PBEsol gives Mg2Cd3Zn3O8 (No. 156) (+2.4% uniaxial strain along [0001], other dimensions held) an energy relative to the unstrained cell of 4.341 meV/atom and a uniaxial stress, positive in tension of 4.580 GPa.
PBEsol predicts that TlGaPAs (R3m) (on the lattice of InGaPAs) (remark: without LO-TO splitting) has a top optical phonon of 347 cm-1.